Simulation summary

LDA (VWN) run on TiPtSi [F-43m], at 4 GPa finished: calculated minimum direct band gap = 1.673 eV
B1WC run on ordered BeSe0.5S0.5 [Cmmm] finished: maximum zone-centre vibrational frequency of the computational cell = 608.9 1/cm, enthalpy of mixing ΔH_mix from the P42/mnm end members BeS and BeSe = 6.863 meV per atom